a 4-layer stack of H-MoTe2 in AbA CaC AcA CbC stacking, sites lettered from the bottom, anions in capitals by HSE06 on r2SCAN+rVV10 geometries (remark: not checked against measurements) → contribution of layer 1 from the bottom to the conduction band minimum 10 %, contribution of layer 2 from the bottom to the conduction band minimum 40 %, contribution of layer 3 from the bottom to the conduction band minimum 40 %, contribution of layer 4 from the bottom to the conduction band minimum 10 %
a 4-layer stack of WSe2 in AbA BcB CaC AcA stacking, sites lettered from the bottom, anions in capitals by rev-vdW-DF2 with spin-orbit coupling (remark: not checked against measurements) → contribution of layer 1 from the bottom to the conduction band minimum 31 %, contribution of layer 2 from the bottom to the conduction band minimum 41 %, contribution of layer 3 from the bottom to the conduction band minimum 23 %, contribution of layer 4 from the bottom to the conduction band minimum 4 %
4-layer MoSe2 slab with the stacking sequence AbA BcB AbA BcB, sites lettered from the bottom, anions in capitals by rev-vdW-DF2 with spin-orbit coupling (remark: not checked against measurements) → contribution of layer 1 from the bottom to the conduction band minimum 15 %, contribution of layer 2 from the bottom to the conduction band minimum 30 %, contribution of layer 3 from the bottom to the conduction band minimum 41 %, contribution of layer 4 from the bottom to the conduction band minimum 14 %